Computed values

[HSE06] ZnSe, phosphorus incorporated on the selenium sublattice, charge -1: distance between P and its 4 nearest Zn neighbours = 2.30 angstrom, P–Zn bond-stretching stiffness for each of the 4 Zn atoms closest to P = 6.9 eV/Å²